Calculations on V5CrRu4 (P4/mmm) with DFT-HSE06 yield an E_form of -0.28 eV per atom. With PET-MAD-S 1.6 (machine-learned potential), we obtain for AlCu2InS2SeTe (No. 1) an E_form of -0.65 eV per atom. With DFT-r2SCAN, we obtain for C4MoTi2W (No. 12) an E_form of -0.58 eV per atom. With OFR2, we obtain for SbSc2 (No. 129) an E_form of -0.85 eV per atom. Calculations on Ti2InSi (P4/mmm) with RPA@r2SCAN yield an E_form of -0.34 eV per atom. Calculations on Al2Au3GaTi3Zn3 (No. 2) with DFT-HSE06 yield an E_form of -0.37 eV per atom. With LAK, we obtain for Ag2TlInS4 (I-4) (remark: doubtful: it includes the strain energy of another functional's geometry) an E_form of -0.48 eV per atom. Calculations on Cd4S3Se3Zn2 (No. 12) with DFT-PBEsol yield an E_form of -0.47 eV per atom.